Computed values

At the HSE06 hybrid DFT level, an N vacancy near the interface of Si3N4 deposited on the polar faces of GaN (interface 2: N-polar GaN(000-1) against Si3N4, site 6.0 Å into GaN with 4 Ga neighbours) (remark: one site in one model; a metastable level; this method missed its lab check) shows a vertical transition level relative to the valence band maximum of GaN, q = +2 → +1 of 1.32 eV.
At the HSE06 hybrid DFT level, the Ga_Si defect near the interface of SiO2 with the polar faces of GaN (a-SiO2/GaN(000-1) N-face, interface 2, 2.0 Å into the a-SiO2, site bonded to 1 N and 3 O) (remark: one site in one model; this method missed its lab check; includes rebonding) shows a vertical transition level relative to the valence band maximum of GaN, q = 0 → -1 of 2.18 eV, a reorganisation energy released in charge state -1 after vertical charge transition from 0 of 1.05 eV, a vertical transition level relative to the valence band maximum of GaN, q = -1 → 0 of 0.09 eV, a reorganisation energy released in charge state 0 after vertical charge transition from -1 of 1.05 eV and a ΔQ (0/-1) of 9.0 amu^½ Å.